| Formula | Space group | Case | Functional | Remark | Result |
|---|---|---|---|---|---|
| amorphous TiO$_{2}$ surface bearing 4.1 OH groups per nm² | - | reaction O-H* + Mo(PhEt)2 → O-Mo(PhEt)(PhEt·H)* (Mo(PhEt)2 = bis(ethylbenzene)molybdenum), 1.46 nm² supercell | rev-vdW-DF2//r2SCAN+rVV10 | not checked against measurements; a structure isn't fully relaxed; one patch of a glass that a learned potential made | ΔE, separated reactants → adsorbed products -1.22 eV |
| a-In–Ga–Zn–O with cation ratio In:Ga:Zn = 2:3:1 | - | O atom (bonded to 1 In and 3 Ga; to 3 Ga without the defect; 2.46 Å from the defect) at interstitial H (charge -1; as H on metal; nearest metals Ga at 1.8 Å, In at 2.0 Å, Ga at 2.8 Å, Ga at 3.0 Å and Ga at 3.2 Å) | r²SCAN | such values missed their lab check; a learned potential made the glass; usually not the lowest form at this charge | ¹⁷O quadrupolar coupling constant C_Q 3.41 MHz; η$_{Q}$ 0.41 |
| Cs adatom on free-standing graphene with a hexavacancy (one six-membered ring missing) whose 6 rim atoms are replaced by N | - | - | HSE06+rVV10 on r2SCAN+rVV10 geometries | the same calculation in r2SCAN+rVV10 missed its lab check | −ΔE$_{ads}$ at the most stable site, relative to the free atom 4.37 eV; penetration transition-state energy vs. free atom -3.93 eV; lowest-energy-site energy with respect to an adatom on the pristine monolayer -2.72 eV; energy change from an adatom on the pristine sheet to the transition state for crossing the sheet -2.28 eV |
| Si(111) with a monolayer of H (one on each outermost Si atom) | - | etch step (*Si)3Si• + CH3Cl(g) → (*Si)3SiCl + CH3(g) (the dangling bond taking Cl from CH3Cl), 1.15 nm² surface cell | r2SCAN+rVV10 | - | change in outward dipole moment per cell from the initial surface to the transition state 0.27 e Å; partial atomic charge (Hirshfeld) of the reacting Si in the transition structure 0.04 e; partial atomic charge (Hirshfeld) of the reacting C in the transition structure -0.08 e; partial atomic charge (Hirshfeld) of the reacting Cl in the transition structure -0.05 e; change in supercell dipole along the outward surface normal, from the pre-reaction surface to the post-reaction surface free of gaseous products -0.12 e Å |
| SiMe3Cl adsorbed on Ru(0001), with a full layer of H in fcc hollows | - | non-dissociative adsorption, θ = 0.99 nm⁻² | r2SCAN+rVV10 | - | shortest nonbonded Cl···Ru distance between adsorbate Cl and surface Ru 3.79 Å |
| wurtzite GaN | No. 186 | $\mathrm{Fe_{i}}$, charge +1, spin 3/2, about C3v symmetry, nucleus: Ga with 4 N at 1.94 to 1.95 Å, 3.83 Å from the atom with the most spin, mean of 3 alike | r2SCAN on HSE06 geometries | the isotropic part lacks core polarization; in a test radical the isotropic part was over 25% off the all-electron value | isotropic hf interaction constant a of ⁶⁹Ga -0.92 MHz; ⁶⁹Ga anisotropic hyperfine parameter b (A∥ = a + 2b) 0.35 MHz |
| one Co atom adsorbed on the Cu(111) slab with an applied equibiaxial tensile strain of 1.5% | - | - | GGA-PBEsol | the same calculation in r2SCAN+rVV10 missed its lab check on metal adatoms | adsorption energy relative to the free atom (negative = bound) -3.335 eV |
| pre-reactive complex for the oxidative addition reaction Ni(CO)$_{3}$ + SiH$_{2}$Cl$_{2}$ → Ni(SiH$_{2}$Cl)Cl(CO)$_{3}$ in the gas phase | - | multiplicity: singlet | ωB97M-V//ωB97X-D3(BJ) | not checked against measurements | relative enthalpy at 298 K (vs. separated reactants) -27.0 kJ mol⁻¹ |
| cassiterite (SnO$_{2}$) | - | $\mathrm{Al_{Sn}}$, -1 charge state, 1 × 10²⁰ defects per cm³, excluding scattering by free carriers, isotropic average | r2SCAN + T-matrix and Boltzmann transport | this method missed its lab check on dopants that give free carriers; the defect's scattering is probably a little low | 200 K lattice thermal conductivity 59.3 W m⁻¹ K⁻¹; 400 K lattice thermal conductivity 28.6 W m⁻¹ K⁻¹; 600 K lattice thermal conductivity 18.8 W m⁻¹ K⁻¹ |
| B-Ta$_{2}$O$_{5}$ | No. 15 | $\mathrm{Be_{Ta}}$, optimal growth conditions for doping, Be at -4.85 eV and Ta at -8.07 eV on a chemical-potential scale where the pure elements are 0 | r2SCAN with HSE06 band edges | not checked against measurements | defect formation enthalpy with the Fermi energy at midgap 2.74 eV |
| Al$_{2}$O$_{3}$ on InGaZn$_{4}$O$_{7}$ (both amorphous) | - | Zn atom (bonded to 4 O at 1.94 to 2.05 Å; 2.8 Å into the amorphous InGaZn4O7 from the interface) in a stack | HSE06 | one small model of the interface | zinc partial atomic charge (IAO scheme, ground state) 1.48 e |
| interstitial B at the Σ3 (112)[1-10] symmetric tilt grain boundary in CsCl-type NiAl | - | 1.24 solute atoms per nm² | PBEsol + Landauer transport | the same calculation in r2SCAN missed its lab check on pure metals' clean boundaries; may not be converged | additional specific resistance due to the solute 0.099 fΩ m²; Sharvin-corrected specific resistance 0.379 fΩ m²; average probability of electron reflection 28.5 %; Landauer conductance per unit area 0.7514 ×10¹⁵ S/m² |
| Bi_i in CDO (SiCOH), CH3/Si = 2/3 | - | charge state -1, ground-state site in each structural model, averaged over models | r²SCAN | this method missed its lab check; the glass is a bond-switching model | first-neighbour distance of the Bi atom 2.31 Å |
| CH$_{2}$CHCO(ads) → CHCHCO(ads) + H(ads) on the Rh(111) surface | - | - | harmonic transition-state theory on optB88-vdW//rev-vdW-DF2 | the same calculation in rev-vdW-DF2 missed its lab check on barriers | log10(k$_{f}$/s⁻¹) at 200 °C 7.5; log10(k$_{f}$/s⁻¹) at 300 °C 8.5; log10(k$_{f}$/s⁻¹) at 400 °C 9.2; common logarithm of the rate constant of the back reaction in s⁻¹ per site, at 300 °C and unit coverages 8.1 |
| bare Pt(111) slab | - | trichloro(cyclopentadienyl)hafnium adsorbed, 1.07 nm² supercell | transition-state theory on r2SCAN+rVV10 | its electronic state is in doubt | Arrhenius desorption activation energy of the intact molecule at 250 °C 1.89 eV; lg(A/s⁻¹) for desorption of the undissociated molecule, T = 250 °C 18.6; common logarithm of k$_{des}$ in s⁻¹ for the molecularly adsorbed species leaving intact at 150 °C -4.0; common logarithm of k$_{des}$ in s⁻¹ for the molecularly adsorbed species leaving intact at 250 °C 0.3; common logarithm of k$_{des}$ in s⁻¹ for the molecularly adsorbed species leaving intact at 350 °C 3.3; common logarithm of k$_{des}$ in s⁻¹ for the molecularly adsorbed species leaving intact at 450 °C 5.3 |
| the gas-phase dissociation n-Si4H10 → SiH3SiH2SiH2SiH2 + H | - | parent molecule: tetrasilane | B2GP-PLYP-D3(BJ)//ωB97X-D3(BJ) | not checked against measurements | bond dissociation energy at 0 K 3.66 eV |
| an adatom of Pt on free-standing monolayer 2H-WSe2 | - | - | r2SCAN+rVV10 | such values missed their lab check | acceptor ionization energy (0/-1) 1.87 eV; (0/-1) CTL below the CBM -0.16 eV; (0/-1) charge transition level relative to the vacuum level -3.48 eV |
| isolated neutral Mg–Fe diatomic system | - | lowest-energy state found, zero impact parameter, as a function of c.m. collision energy | scalar-relativistic PBE0 | not checked against measurements | apsis of the collision at 1 eV 1.980 Å; apsis of the collision at 3 eV 1.744 Å; apsis of the collision at 10 eV 1.425 Å; apsis of the collision at 30 eV 1.142 Å; apsis of the collision at 100 eV 0.878 Å; apsis of the collision at 300 eV 0.638 Å |
| gas-phase dissociative ionization e⁻ + ScH(vinyl)2 → Sc(vinyl)2⁺ + H + 2 e⁻ | - | - | CCSD(T)//ωB97X-D3(BJ) | not checked against measurements | reaction threshold energy from thermochemistry at 0 K 8.82 eV |
| ZnInGaO$_{4}$ | No. 160 | $\mathrm{W_{Ga}}$, orientationally averaged, ordered configuration, 1×10²⁰ cm⁻³ defects in the +3 charge state, without scattering by free carriers | PBEsol (partly with r2SCAN force constants) + T-matrix and Boltzmann transport | the same calculation in r2SCAN missed its lab check on dopants that give free carriers; the defect's scattering is probably a little low; the real, disordered material conducts heat much less well | 200 K lattice thermal conductivity 25.5 W m⁻¹ K⁻¹; 400 K lattice thermal conductivity 12.5 W m⁻¹ K⁻¹; 600 K lattice thermal conductivity 8.40 W m⁻¹ K⁻¹ |
| amorphous Al$_{2}$O$_{3}$ surface bearing 7.2 OH groups per nm² | - | methanesulfonic acid adsorbed, 1.11 nm² supercell | optB88-vdW//r2SCAN+rVV10 | not checked against measurements; one patch of a glass that a learned potential made; the slab has a lower form | energy of molecular adsorption, with negative values meaning bound -1.43 eV |
| CoSi | No. 198 | $\mathrm{O_{i}}$, lowest-energy site, O coordinated by 2 Si and 2 Co | r²SCAN | rough, from a coarse k-mesh | relaxation volume ΔV$_{rel}$ 11.5 Å³ |
| AlMeCl2 adsorbed on TiN(111), with a full layer of NH in the places of the next N | - | non-dissociative adsorption, θ = 1.08 nm⁻² | r2SCAN+rVV10 | an idealized termination | shortest Al-N bond length between adsorbate and surface 1.93 Å; smallest H-acceptor separation among surface-donated N-H···Cl hydrogen bonds 2.34 Å; largest change in Al-Cl bond length on adsorption 0.113 Å; largest change in Al-C bond length on adsorption 0.039 Å; largest change in C-H bond length on adsorption 0.006 Å |
| gaseous BCl2(NC4H8) | - | NC4H8: pyrrolidino | PBE0-D3(BJ) | - | interatomic distance between the central boron atom and the chlorine atom of the ligand 1.767 Å; interatomic distance between the central boron atom and the nitrogen atom of the ligand 1.381 Å; IAO atomic charge at the B centre 0.22 e; Q$_{Bader}$ of the central B 2.11 e |
| Ir(111) (clean surface) | - | Cl atom (in Cl3OW; bonded to W, and to Ir of the surface; Cl-W 2.37 Å, Cl-surface Ir 2.45 Å) of reacted WOCl4 (split into Cl3OW (on Ir) and Cl (on Ir)), coverage 0.98 × 10¹⁴ cm⁻² | PBEsol ΔSCF on r2SCAN+rVV10 geometries | its lab check passed, but had no case like this; other products may be lower | Cl 2p3/2 core-level binding energy relative to E$_{F}$ (calibrated against one experimental peak) 198.93 eV |
| SiIOC(CH$_{3}$)(CHC(CH$_{3}$)(O))(a) fragmentation to acac(a) + SiI(a) on (011)-oriented IrSi with a terminating layer of Si (axes chosen so that b < a < c) | - | acac: acetylacetonate | harmonic transition-state theory on RPBE//rev-vdW-DF2 | a much lower path may exist | log10(k$_{f}$/s⁻¹) at 200 °C 2.9; log10(k$_{f}$/s⁻¹) at 300 °C 4.7; log10(k$_{f}$/s⁻¹) at 400 °C 5.9 |
| CN(ads) → C(ads) + N(ads) on Ti$_{5}$Si$_{3}$(0001) with Si/Ti termination | - | - | r2SCAN+rVV10//rev-vdW-DF2 | the same calculation in rev-vdW-DF2 missed its lab check; run without spin, with rev-vdW-DF2's change with spin added; the program warned about an electronic state | activation barrier relative to the adsorbed reactant 1.64 eV |
| 4H-SiC | P63mc | interstitial W, 4H polytype, charge +1, spin 1/2, about C3v symmetry, nucleus: Si with 4 C at 1.86 to 1.89 Å, 4.93 Å from the atom with the most spin, mean of 3 alike | HSE06 | - | Voronoi spin population of the atom 0.003 electrons; p-orbital spin population in the atom's PAW sphere 0.001 electrons |
| β-Si3N4 | P63/m | Mn on Si's site, net spin 4 μB at charge -1 and 5 μB at charge -2 | r²SCAN | from an extrapolated curve; such barriers missed their lab check, and real ones can be far lower | classical activation energy for hole capture at charge -2, from the CC diagram 1.30 eV |
| amorphous SiO$_{2}$ surface bearing 4.1 OH groups per nm² | - | Mo(CO)6 adsorbed on a full inhibitor layer of 1,2,4-triazole (bound by triazole + OH* → C2H2N3* + H2O; 3.4 per nm²), 1.45 nm² supercell | transition-state theory on ωB97M-V//r2SCAN+rVV10 | not checked against measurements; one patch of a glass that a learned potential made; the slab has a lower form; with estimated vibrations | Arrhenius desorption activation energy of the intact molecule at 250 °C 0.53 eV; common logarithm of k$_{des}$ in s⁻¹ for the molecularly adsorbed species leaving intact at 150 °C 10.1; common logarithm of k$_{des}$ in s⁻¹ for the molecularly adsorbed species leaving intact at 250 °C 11.3; common logarithm of k$_{des}$ in s⁻¹ for the molecularly adsorbed species leaving intact at 350 °C 12.1 |
| gaseous TaHCl4 | - | name: tetrachlorohydridotantalum | ωB97M-V without VV10//ωB97X-D3(BJ) | - | permanent electric dipole moment 0.41 D |
| In-Zn-O in the amorphous phase (In:Zn at. ratio 5:1) | - | O atom (bonded to 2 In and 1 Zn; to 3 In and 1 Zn without the defect; 3.23 Å from the defect) at interstitial H (charge +1; as a hydroxyl; nearest metals Zn at 2.2 Å, In at 2.5 Å, In at 2.5 Å, Zn at 2.7 Å and In at 2.8 Å) | r²SCAN | not checked against measurements; a learned potential made the glass; without the cell's charged background, about 0.2 eV higher per unit of positive charge; with the core hole its sign may differ | initial-state chemical shift of the O 1s binding energy from its mean in the defect-free film -0.24 eV; initial-state ΔBE(O 1s) vs. the same atom without the defect -0.42 eV |